Simulation summary

Crystal  Case  Theory  Remark  Electron barrier [eV]  Hole barrier [eV]
substitutional Pd on the Ni site at the NiSi(001)/Si(001) interface  1.12×10¹⁴ per cm²  DFT-r2SCAN  an idealized interface; this method failed its lab check  0.66  0.12